Calculations on the initially bare GaN(10-10) surface at HBr coverage of 2.0 nm⁻² (0.99 nm² cell) with r2SCAN+rVV10 yield an avg. Bader partial charge, added Br on 1 Ga of -0.58 e and a d(Br-Ga), mean for added Br bonded to 1 Ga of 2.327 Å.
With r2SCAN+rVV10, we obtain for diamond(100)-(2×1):H (one H on each dimer atom) with 3.0 HF/nm² adsorbed (1.01 nm² cell) (remark: a rebuilt layer, which a real surface needn't reach) an avg. Bader partial charge, added F on 1 H of -0.77 e and a d(F-H), mean for added F bonded to 1 H of 0.946 Å.
With r2SCAN+rVV10, we obtain for Ge(110), with one H on each top Ge atom, after replacing 2.2 H per nm² by Br (1.36 nm² cell) an avg. Bader partial charge, added Br on 1 Ge of -0.48 e and a d(Br-Ge), mean for added Br bonded to 1 Ge of 2.356 Å.
Calculations on 4H-SiC(0001)–H (one H per topmost Si) after I substitution at 3.1 sites per nm² (0.98 nm² cell) with r2SCAN+rVV10 (remark: on the hexagonally stacked one of this polytype's two terraces) yield an avg. Bader partial charge, added I on 1 Si of -0.56 e and a d(I-Si), mean for added I bonded to 1 Si of 2.482 Å.